DFT results

Task: estimate the r²SCAN+rVV10 result for rhombohedral Au3 K2 P2 Rb1 in R-3m, No. 166.
Answer: modulus of elasticity in shear 12 GPa and Young's modulus 33 GPa